| Crystal | Symmetry | Method | Remark | Result |
|---|---|---|---|---|
| Zn2Sb | C2/m, #12 | r²SCAN | elastically unstable | elastic constant (C46) -9.5 GPa |
| Rb2BaHg2S4 | C2/m | r²SCAN+rVV10 shifted to the HSE06 gap | - | refractive index at 589 nm (at 19° from a) 2.38; refractive index at 589 nm (at 40° from c) 2.57; refractive index at 589 nm (along b) 2.65 |
| ZnMnIn4S8 | Cm | r²SCAN+rVV10 | - | bulk modulus 46 GPa |
| Ba2SrCaCu | P4/mmm, #123 | r²SCAN | - | resistivity times mean free path along worst axis 37.2 ×10⁻¹⁶ Ω m² |